* orthorhombic LiAlH4 (lithium aluminum hydride) (#35), neutral aluminum monovacancy, under +0.75% of biaxial strain in the (110) plane, 48-atom cell: PBEsol average outward breathing displacement of the defect's nearest neighbours -0.656 Å, max. displacement of host atoms 0.671 Å
* ordered W0.5Mo0.5Te0.5Se1.5, 2D form: LAK (remark: doubtful) ionization potential (IP) 4.87 eV
* trigonal Si6C5Ge (#157), neutral carbon monovacancy (site 1 of 2), 36-atom cell, from the pure elements: r2SCAN ΔEf 4.51 eV
* monoclinic gallium aluminum arsenide (GaAl2As3) (#12), neutral arsenic-on-aluminum antisite, 30-atom cell: PBEsol average outward breathing displacement of the defect's nearest neighbours 0.043 Å, max. displacement of host atoms 0.110 Å
* ordered PdTe0.5Se0.5S, 2D form: PET-OMAD-S (machine-learned potential) mixing energy relative to isostructural Pd2TeSe3 and Pd2TeS3 sheets -0.519 meV per atom
* tetragonal platinum nickel germanide (PtNiGe) (#119): PBEsol electronic DOS in a window of about ±0.2 eV centered on the Fermi energy 0.328 states/eV per atom, ⟨vF⟩ 8.195 10⁵ m/s
* tetragonal ordered W0.5Mo0.5Si2 (#141), (001) face, 15.6 Å film: r2SCAN work function φ 4.60 eV
* Bi3Sb3Se3Te2S4, 2D form: PBEsol mean nearest-neighbour distance 2.779 Å, out-of-plane distance between the outermost atoms 7.453 Å, lattice parameter along the a axis 6.989 Å, unit-cell edge length b 12.13 Å, mean interatomic distance between tellurium and its 3 nearest neighbouring atoms 3.000 Å, mean interatomic distance between sulfur and its 3 nearest neighbouring atoms 2.691 Å
* FeB-type TiSi (Pnma), (001) surface, 7.4 Å film: LDA (remark: doubtful: it includes the strain energy of another functional's geometry) surface energy per unit area 2.83 J/m^2
* alpha-cristobalite SiO2 (P41212), (001) surface, 21.1 Å film: PBEsol ionization potential (IP) 8.08 eV [experimental value: SiO2 (amorphous): ionisation energy = 9.4 eV]
* NiCu6, (001) film, about 8 Å thick ({311} on the underlying cubic axes), with Ru for the outermost Cu: WC electronic DOS in a window of about ±0.2 eV centered on the Fermi energy 1.339 states/eV per atom, degree of spin polarisation around EF -25.06 %, maximum local spin moment 0.451 μ_B
* 4H-Ba0.5Sr0.5MnO3, neutral barium-on-strontium antisite, 40-atom cell: PBEsol (remark: not the ground state) net magnetic moment of the simulation cell (spin only) 24 μ_B, maximum local spin moment 2.376 μ_B